Calculated properties

Within DFT-PBEsol, AuSbSe2 (space group R3m) (same cell size and shape as AuSbTe2) is found to have a N(E) within ~0.2 eV of EF of 0.293 states/eV per atom and an average band velocity magnitude at EF of 3.860 10⁵ m/s.
MoTi (space group Cmmm) (-2.4% uniaxial deformation along [010], cell otherwise fixed) was studied in DFT-r2SCAN, where its N(E) within ~0.2 eV of EF equals 1.163 states/eV per atom and its average band velocity magnitude at EF equals 4.542 10⁵ m/s.
Within DFT-PBEsol, P2Y (space group P6/mmm) is found to have a N(E) within ~0.2 eV of EF of 0.395 states/eV per atom and an average band velocity magnitude at EF of 9.482 10⁵ m/s.
Within r2SCAN+SOC, ordered NiAs0.5Sb0.5 (space group P-6m2) (at 2 GPa) is found to have a N(E) within ~0.2 eV of EF of 0.432 states/eV per atom and an average band velocity magnitude at EF of 6.315 10⁵ m/s.